Calculated properties

triclinic C7H12NO5P in P-1, no. 2
functional: r²SCAN+rVV10 shifted to the HSE06 gap
onset of direct absorption at 1 per μm: 5.00 eV
computed onset above band gap: 0.06 eV
onset of direct absorption at 10 per μm: 5.10 eV
direct absorption at 589 nm: 0.00 per μm
efficiency of an ideal solar cell 0.5 μm thick by direct absorption: 0.0 %

β-MoSi2 in P6222
functional: DFT (r2SCAN)
hole mass (in the ab plane): 0.54 m_e
hole mass (along c): 0.45 m_e